We ran r2SCAN+rVV10 on r2SCAN geometries on one Sr atom incorporated in the a-SiC:H network with 42% H (q = +2 e, Fermi level in mid-gap, arithmetic mean over the global-minimum sites of the cells) (remark: not checked against measurements; the glass is a bond-switching model) and found that its solution energy with bulk strontium as the reference state is 0.54 eV and its solution energy relative to a free Sr atom is -1.43 eV.

We ran optB86b-vdW on r2SCAN geometries on Bi$_\text{Ta}$ in Ta$_{2}$C (tantalum hemicarbide) (space group P$\bar{3}$m1, no. 164) (remark: not checked against measurements) and found that its heat of solution of bismuth (references: bulk Bi and bulk Ta) is 5.13 eV.

When W$_\text{i}$ in TiSi$_{2}$ (titanium disilicide) (space group Cmcm, no. 63) is calculated with RPBE on r2SCAN geometries (remark: not checked against measurements), the E$_{sol}$(W) vs. bulk W is 3.98 eV.

We ran PBEsol on r2SCAN geometries on Ru$_\text{Si}$ in TiSi (titanium monosilicide) (space group Pnma, no. 62) (remark: not checked against measurements) and found that its heat of solution of ruthenium (references: bulk Ru and bulk Si) is 1.82 eV.

When interstitial Li in V2AlC (space group P63/mmc) is calculated with PBEsol on r2SCAN geometries (remark: not checked against measurements), the E$_{sol}$(Li) vs. bulk Li is 2.66 eV.

When W$_\text{i}$ in Ni$_{2}$Si (dinickel silicide) (space group Pnma, no. 62) is calculated with r2SCAN (remark: not checked against measurements; it pushes an atom of Ni off its site), the E$_{sol}$(W) vs. bulk W is 4.40 eV.

We ran RPBE on r2SCAN geometries on Ca$_\text{Al}$ in PtAl$_{2}$ (platinum dialuminide) (space group Fm$\bar{3}$m, no. 225) (remark: not checked against measurements) and found that its heat of solution of calcium (references: bulk Ca and bulk Al) is 1.14 eV.

We ran r2SCAN on F trapped at a vacancy of N in TiTaN2 (space group I41/amd) (F next to 3 Ta and 3 Ti and 12 N, including the vacancy's formation, F taken from F2 gas, removed N referred to the pure element) (remark: not checked against measurements; the real crystal is probably full of vacancies, unlike this ideal one) and found that its solution energy E$_{sol}$ excluding zero-point energy is -0.38 eV and its solution energy E$_{sol}$ including zero-point energy is -0.38 eV.

We ran PBEsol on rescaled r2SCAN geometries on S$_\text{i}$ in AuAl$_{2}$ (purple plague) (space group Fm$\bar{3}$m, no. 225) (energetically preferred kick-out site, S on the Au site with the Au atom pushed off-lattice, S coordinated by 4 Al, H$_{2}$S as S source, H$_{2}$ as by-product) (remark: not checked against measurements; the lowest interstitial has a host atom off its site, which may take a high barrier to reach; in the undisturbed crystal it would dissolve less, bind to vacancies more strongly and perhaps move faster) and found that its solution energy E$_{sol}$ excluding zero-point energy is 1.83 eV and its energy of solution corrected for zero-point vibrations using r2SCAN frequencies is 1.73 eV.

When Au$_\text{O}$ in IrO$_{2}$ (iridium oxide) (space group P4$_{2}$/mnm, no. 136) (chemical potentials bounded by the elemental phases or spontaneous vacancy formation, competing compounds not considered) is calculated with optB86b-vdW on r2SCAN geometries (remark: not checked against measurements), the solution energy of Au under Ir-rich conditions, relative to bulk Au is 5.69 eV and the solution energy of Au under O-rich conditions, relative to bulk Au is 7.11 eV.

We ran r2SCAN+rVV10 on r2SCAN geometries on an additional sodium atom in the amorphous HfO$_{2}$ matrix (q = +1 e, Fermi level in mid-gap, arithmetic mean over the global-minimum sites of the cells) (remark: not checked against measurements; a learned potential made the glass; the glass settled further in some cells) and found that its solution energy with bulk sodium as the reference state is -1.70 eV and its solution energy relative to a free Na atom is -2.84 eV.

We ran optB86b-vdW on r2SCAN geometries on Mg$_\text{Si}$ in Ti$_{5}$Si$_{3}$ (pentatitanium trisilicide) (space group P6$_{3}$/mcm, no. 193) (chemical potentials bounded by the elemental phases or spontaneous vacancy formation, competing compounds not considered) (remark: not checked against measurements) and found that its solution energy of Mg under Ti-rich conditions, relative to bulk Mg is 1.45 eV and its solution energy of Mg under Si-rich conditions, relative to bulk Mg is 3.52 eV.